When CsRb (space group P4/mmm) (-1.2% (001) biaxial strain) is calculated with optB86b-vdW, the density of states within about 0.2 eV of the Fermi level is 1.003 states/eV per atom, the mean Fermi velocity is 4.520 10⁵ m/s, the energy relative to the unstrained cell is 0.423 meV/atom and the mean in-plane stress, positive in tension is -0.043 GPa.

We ran PBE on Co2NiSn2S2 (space group C2/m) (-0.75% (001) biaxial strain) and found that its density of states within about 0.2 eV of the Fermi level is 0.592 states/eV per atom, its spin polarisation near the Fermi level is 6.11 %, its largest spin moment on one atom is 0.605 μB, its energy relative to the unstrained cell is 1.137 meV/atom and its mean in-plane stress, positive in tension is -1.099 GPa.

We ran revPBE on Pt2Ag2AlAs (space group P4mm) (+1% biaxial strain parallel to (100), zero out-of-plane strain) and found that its density of states within about 0.2 eV of the Fermi level is 0.552 states/eV per atom.

We ran PBEsol+SOC on TaNbN2 (space group P-6m2) (+1.2% (10-10) biaxial strain) and found that its density of states within about 0.2 eV of the Fermi level is 0.192 states/eV per atom and its mean Fermi velocity is 4.302 10⁵ m/s.

We ran r²SCAN on HfWN2 (space group Imm2) and found that its density of states within about 0.2 eV of the Fermi level is 0.252 states/eV per atom.

We ran TPSS on Ru3Pt (space group Immm) and found that its density of states within about 0.2 eV of the Fermi level is 1.407 states/eV per atom and its mean Fermi velocity is 3.305 10⁵ m/s.

When ScInSn (space group F-43m) is calculated with PBE, the density of states within about 0.2 eV of the Fermi level is 1.049 states/eV per atom and the mean Fermi velocity is 3.965 10⁵ m/s.

We ran RPBE on GaSb (space group I-4m2) (under uniaxial strain of -1.5% in the [110] direction) and found that its density of states within about 0.2 eV of the Fermi level is 0.426 states/eV per atom, its mean Fermi velocity is 11.25 10⁵ m/s and its uniaxial stress, positive in tension is -1.350 GPa.

When InAl3C3 (space group P-6m2) (under uniaxial strain of +1% in the [0001] direction) is calculated with LDA, the density of states within about 0.2 eV of the Fermi level is 0.278 states/eV per atom.

We ran LDA on Sn2GeSi2 (space group R3m) (-2% (0001) biaxial strain) and found that its density of states within about 0.2 eV of the Fermi level is 0.040 states/eV per atom, its energy relative to the unstrained cell is 10.20 meV/atom and its mean in-plane stress, positive in tension is -3.340 GPa.

When Ag3Au2InSn2 (space group Pm) (-2.4% axial strain along [001] at fixed cross-section) is calculated with PBEsol, the density of states within about 0.2 eV of the Fermi level is 0.307 states/eV per atom, the energy relative to the unstrained cell is 3.340 meV/atom and the uniaxial stress, positive in tension is -2.293 GPa.

We ran r²SCAN on CaAg (space group Cmcm) (+1% biaxial strain parallel to (001), zero out-of-plane strain) and found that its density of states within about 0.2 eV of the Fermi level is 0.564 states/eV per atom, its mean Fermi velocity is 5.843 10⁵ m/s, its energy relative to the unstrained cell is 1.187 meV/atom and its mean in-plane stress, positive in tension is 0.782 GPa.

We ran r²SCAN on Ni2InSb (space group P2_1) (at p = 16 GPa) and found that its density of states within about 0.2 eV of the Fermi level is 0.377 states/eV per atom.

When CoTe (space group P63/mmc) (on the lattice of CrTe) is calculated with LDA, the density of states within about 0.2 eV of the Fermi level is 2.118 states/eV per atom, the mean Fermi velocity is 1.758 10⁵ m/s, the spin polarisation near the Fermi level is -55.67 % and the largest spin moment on one atom is 1.240 μB.

When TiMoH (space group Amm2) (-1.6% biaxial strain in the (001) plane) is calculated with PBEsol, the density of states within about 0.2 eV of the Fermi level is 0.653 states/eV per atom, the mean Fermi velocity is 4.228 10⁵ m/s, the energy relative to the unstrained cell is 7.033 meV/atom and the mean in-plane stress, positive in tension is -6.177 GPa.

We ran PBE+U+D3(BJ) on CuSnF6 (space group R-3) (+2% uniaxial strain along [0001]) and found that its density of states within about 0.2 eV of the Fermi level is 0.501 states/eV per atom, its spin polarisation near the Fermi level is -100 % and its largest spin moment on one atom is 0.795 μB.

We ran revTPSS on AlSb (space group R-3m) (at p = 2 GPa) and found that its density of states within about 0.2 eV of the Fermi level is 0.508 states/eV per atom and its mean Fermi velocity is 14.16 10⁵ m/s.

When NaGe2 (space group P-3m1) is calculated with r²SCAN, the density of states within about 0.2 eV of the Fermi level is 0.415 states/eV per atom and the mean Fermi velocity is 5.130 10⁵ m/s.

When PtCoO2 (space group R-3m) is calculated with r²SCAN, the density of states within about 0.2 eV of the Fermi level is 0.131 states/eV per atom.

When Co3InN (space group Pm-3m) (on the lattice of Co3CdN) is calculated with revPBE, the density of states within about 0.2 eV of the Fermi level is 0.564 states/eV per atom, the spin polarisation near the Fermi level is -43.41 % and the largest spin moment on one atom is 0.981 μB.

We ran r²SCAN on alpha-Ti (space group P6_3/mmc) and found that its density of states within about 0.2 eV of the Fermi level is 0.837 states/eV per atom and its mean Fermi velocity is 3.338 10⁵ m/s.

When RhCd2 (space group P4/mmm) (-0.8% (001) biaxial strain) is calculated with PBE, the density of states within about 0.2 eV of the Fermi level is 0.332 states/eV per atom and the mean Fermi velocity is 7.835 10⁵ m/s.

We ran PBE on a 2D form of NbTe2 (fixed MoTe2 cell) and found that its density of states within about 0.2 eV of the Fermi level is 1.239 states/eV per atom.

We ran PBEsol on BaLi2 (space group P6/mmm) (fixed BaAu2 cell) and found that its density of states within about 0.2 eV of the Fermi level is 0.751 states/eV per atom and its mean Fermi velocity is 3.846 10⁵ m/s.